{"compound": "RbCr₂PaO₈", "space_group": "C2/m", "method": "DFT (r2SCAN)", "quadrupole coupling size (Cr) [MHz]": 26.2, "highest NQR line (Cr) [MHz]": 13.2}
{"compound": "CuMg30CrO32", "space_group": "P4/mmm", "method": "r2SCAN+U", "quadrupole coupling size (Cr) [MHz]": 20.4, "highest NQR line (Cr) [MHz]": 10.2}